DFT results

## CrB2, (11-20)-cut slab, with a thickness of about 7 Å
DFT-PBEsol results
unit cell dimension a: 2.932 Å
b: 5.120 Å
average nearest-neighbor distance: 1.865 Å
thickness between the outermost atoms: 6.069 Å